compound & symmetry & functional & result \\
\hline
TbFeSi & P4/nmm & r2SCAN & single-crystal elastic constant C11 156 GPa; single-crystal elastic constant C12 50.5 GPa; single-crystal elastic constant C13 74.3 GPa; single-crystal elastic constant C33 128 GPa; single-crystal elastic constant C44 47.4 GPa; single-crystal elastic constant C66 82.4 GPa \\
Ba5Al3F19 & I4/m & r2SCAN & inverse volume compressibility 62.0 GPa \\
NaCl-type ScO & - & r2SCAN & avg. Im ε_inter for λ from 800 to 2500 nm 2.8 \\
SrPdCuAs2 & P4/nmm & r2SCAN & ε2 at 3 eV excluding the intraband (Drude) term 8.0; ε2 at 5 eV excluding the intraband (Drude) term 7.5 \\